Simulation summary

amorphous InGaZnO4, O atom (of a hydroxyl; neighbours Zn at 1.97 Å (which has 4 O), Zn at 2.15 Å (5 O), Ga at 2.18 Å (6 O); H at 0.983 Å; 0.98 Å from the defect) at interstitial H (charge -1; as a hydroxyl; nearest metals Zn at 2.5 Å, Ga at 2.6 Å, Ga at 2.6 Å, Zn at 2.7 Å and In at 3.0 Å) / r2SCAN meta-GGA (remark: not checked against measurements; a learned potential made the glass; it may ionize in a larger cell; metals trap two of the electrons, and in HSE06 such forms are almost never as stable as charge +1; includes a lasting rearrangement of the glass; without the cell's charged background, about 0.2 eV higher per unit of positive charge; with the core hole its sign may differ) / ΔE$_B$(O 1s, initial state) with respect to the pristine-film O average: 0.28 eV / O 1s binding energy shift in the initial-state approximation, relative to the same atom without the defect: 1.02 eV
alpha-GeTe, B$_\text{Ge}$ / G0W0@r2SCAN + r2SCAN+rVV10 relaxation energies (remark: spin-orbit coupling matters here, and is left out; not converged with the cell's size; not checked against measurements) / (0/+1) donor level above the valence band: 0.51 eV
H:Si$_{0.25}$Ge$_{0.75}$(001)-2×1, reaction H* + H* → H2(g) (recombinative desorption) at neighbouring atoms of two dimers in one row (Si-H and Si-H), slab model with a 2.51 nm² lateral cell / RPBE//r2SCAN+rVV10 (remark: not checked against measurements; one random arrangement of the alloy) / E$_{rxn}$ to fully separated products: 2.09 eV / ΔE$_r$ to the adsorbed product state, prior to desorption: 2.11 eV / desorption energy of the gaseous product: -0.02 eV
gaseous Ti(O)H, name: hydridooxotitanium / binary-encounter-Bethe (BEB) theory on Hartree-Fock orbitals with an ωB97M-V threshold (remark: not checked against measurements; its ionization threshold is unsure; Hartree-Fock's electronic state may differ from DFT's) / peak electron-impact TICS: 6.62 Å² / electron impact energy at maximum σ$_{ion}$: 68 eV
dissociation AlH(Me-amd)* → AlH* + Me-amd* on the Al/Ir-terminated IrAl(110) surface, Me-amd: N,N'-dimethylacetamidinate / rev-vdW-DF2 (remark: this method puts whole depositions too far uphill; a bond is so stretched that an adsorbate may be little more than its pieces) / ΔE$_{rxn}$ (species adsorbed separately): 0.98 eV
gaseous RhH2Cl(CO) / ωB97X-D3(BJ) / magnitude of the dipole moment: 3.48 D
Al$_{0.67}$Sc$_{0.33}$N:Mg,O (rock salt, Mg cation fraction 8.33%, O anion fraction 8.33%), zero stress, one Al$_{28}$Sc$_{16}$Mg$_4$N$_{44}$O$_4$ special quasirandom structure (SQS) / HSE06 on r2SCAN+rVV10 geometries (remark: not checked against measurements) / valence band edge relative to the wurtzite VBM, with levels aligned at the anions: 0.86 eV / ΔCBM vs. wurtzite, anion alignment: -0.78 eV
SiO$_2$-on-Si$_3$N$_4$ structure, N atom (bonded to 3 Si at 1.68 to 1.76 Å; 3.8 Å from the defect's centre; 3.7 Å into the amorphous Si3N4 from the interface) at a Si dangling bond (backed by two N and one O) (charge -1; 0.2 Å into the amorphous Si3N4 from the interface) in a stack / r2SCAN ΔSCF on HSE06 geometries (remark: atoms' shifts narrowly missed their lab check; one small model of the interface) / change in the same atom's N 1s binding energy on introducing the defect: -0.81 eV
stepped 4H-SiC(0001) (bilayer steps, H-covered), band of the Si-H stretch of SiH bonded to three C (one mode per cell) at the reacting site before the step H* + H* → H2(g) (at an atom of a step's edge and the lower terrace's nearest (C-H and Si-H); with very narrow terraces), computational cell 2.6 nm² in area / rev-vdW-DF2 / average interatomic distance in the bonds that stretch: 1.504 Å
w-ZnO:Mg with Mg at 16.7% of cation sites, (0001) thin film, in-plane biaxial strain +1%, one Zn$_{40}$Mg$_8$O$_{48}$ quasirandom supercell, homogeneous ferroelectric switching along the path through the planar h-BN-like configuration / DFT-LDA (remark: not checked against measurements) / polarization switching barrier: 185.6 meV per formula unit / total energy change on polarization reversal with the dopant configuration frozen: -0.1 meV per formula unit
silicon oxycarbide (amorphous, 9 at% C, 0 at% H, model formula Si$_{42}$C$_{10}$O$_{64}$), one Kr atom, lowest-energy interstitial site of one cell, centre 3.49 Å from the nearest pristine host atom, shortest contact with the host Kr···O 3.49 Å / r2SCAN on r2SCAN+rVV10 geometries (remark: not checked against measurements; the glass is a bond-switching model) / insertion energy (from the gas phase, negative when bound): -0.09 eV
gas-phase ion-pair formation e⁻ + C6H5F → C6H4F⁺ (SMILES Fc1[c]cccc1) + H⁻ + e⁻, parent molecule: fluorobenzene / r2SCAN-D4//ωB97X-D3(BJ) (remark: not checked against measurements) / thermodynamic energy threshold E$_{thr}$ at 0 K: 12.99 eV
gas-phase dissociative ionization e⁻ + GeMeI → GeMe + I⁺ + 2 e⁻ / CCSD(T)//ωB97X-D3(BJ) (remark: not checked against measurements) / thermodynamic energy threshold E$_{thr}$ at 0 K: 13.08 eV
a shorted capacitor of tetragonal (P4mm) PbTiO3 (001) between SrO-ended SrNbO3(001) electrodes, 17 cation planes thick, ending in TiO2, cubic perovskite SrNbO3 strained to fit the film, abrupt single-domain model / PBEsol on r2SCAN+rVV10 geometries (remark: the same calculation in r2SCAN+rVV10 missed its lab check; sensitive to the k-mesh; carriers spilled into the film in r2SCAN+rVV10, so barriers and fields reflect a pinned band edge, not the interface; includes any change in the interface's bonding) / ΔΦ$_B$ for electrons (P away from electrode − P toward electrode): 0.53 eV
bare Mo(110), bis(cyclopentadienyl)dihydridomolybdenum adsorbed on a full inhibitor layer of butanethiol (bound by BuSH → C4H9S* + ½ H2; 5.9 per nm²), 1.54 nm² cell / r2SCAN+rVV10 (remark: not checked against measurements) / energy of molecular adsorption, with negative values meaning bound: -0.41 eV
gaseous MoCl2(OH)⁺, triplet, cation of: dichloro(hydroxo)molybdenum / ωB97X-D3(BJ) / Hirshfeld charge of the molybdenum atom: 0.94 e / q$_{Hirshfeld}$ per Cl atom: 0.01 e / Hirshfeld charge of the hydroxo ligand: 0.05 e / integrated spin density on the Mo atom (Hirshfeld partitioning): 1.79 / Hirshfeld spin population on each Cl atom: 0.10 / Hirshfeld fragment spin population ρ$_{spin}$ of the hydroxo ligand: -0.01